| Formula | Symmetry | Theory | Result |
|---|---|---|---|
| GaCsTeSe | #12 | r2SCAN+rVV10 | density 4.59 g cm⁻³; ΔE vs. competing phases 31 meV per atom; cohesive energy (E$_{coh}$) 3.26 eV/atom |
| CuTlSe | #129 | r2SCAN+rVV10 | density 8.61 g cm⁻³; ΔE vs. competing phases 26 meV per atom; cohesive energy (E$_{coh}$) 3.35 eV/atom |
| Cu$_3$Na$_3$P$_2$ | #164 | r2SCAN+rVV10 | density 3.06 g cm⁻³; ΔE vs. competing phases 117 meV per atom; cohesive energy (E$_{coh}$) 3.13 eV/atom |
| In$_8$RhLu$_2$ | #123 | r2SCAN | density 9.07 g cm⁻³; ΔE vs. competing phases -2 meV per atom; cohesive energy (E$_{coh}$) 3.48 eV/atom; Fermi-level density of states 0.38 per eV per atom |
| BaMg$_2$P$_2$O$_8$ | #14 | r2SCAN | density 3.21 g cm⁻³; ΔE vs. competing phases 22 meV per atom; cohesive energy (E$_{coh}$) 5.63 eV/atom |
| Zr$_4$N$_3$H | #221 | r2SCAN | density 7.03 g cm⁻³; cohesive energy (E$_{coh}$) 6.46 eV/atom; Fermi-level density of states 0.41 per eV per atom |
| Pt$_2$Sc$_5$ | #15 | r2SCAN | density 6.69 g cm⁻³; ΔE vs. competing phases 39 meV per atom; cohesive energy (E$_{coh}$) 5.36 eV/atom; Fermi-level density of states 1.33 per eV per atom |
| ordered Ba$_{0.5}$Sr$_{0.5}$Br$_2$ | #26 | r2SCAN+rVV10 | density 4.73 g cm⁻³; ΔE vs. competing phases 8 meV per atom; cohesive energy (E$_{coh}$) 4.17 eV/atom |